1. Ni2Pd3 (R-3m), (01-15) surface: r2SCAN surface energy per unit area 1.58 J/m^2
2. orthorhombic Cs2Au3(013) surface (#71): r2SCAN surface energy per unit area 0.34 J/m^2
3. rhombohedral MnCr2VTe6(0001) surface (#148): r2SCAN surface energy per unit area 0.34 J/m^2
4. hexagonal Mg19SiN10S2(10-12) surface (#194): r2SCAN surface energy per unit area 1.45 J/m^2
5. Nb2VSe8S (P21/m), (001) surface: r2SCAN+rVV10 surface energy per unit area 0.23 J/m^2
6. MnPd (P21/c), (012) surface: r2SCAN surface energy per unit area 1.48 J/m^2
7. U2Os3Si (P63/mmc), (10-13) surface: r2SCAN surface energy per unit area 2.09 J/m^2
8. tetragonal LiCdZnInTe4(110) surface (#82): r2SCAN surface energy per unit area 0.31 J/m^2
9. orthorhombic BeB2O4(210) surface (#33): r2SCAN surface energy per unit area 1.20 J/m^2
10. monoclinic Be2Sc2CO3(201) surface (#4): r2SCAN surface energy per unit area 1.38 J/m^2
11. D8m W5Si3(211) surface: r2SCAN surface energy per unit area 2.45 J/m^2
12. cubic Nb6BiSb(321) surface (#200): r2SCAN surface energy per unit area 2.04 J/m^2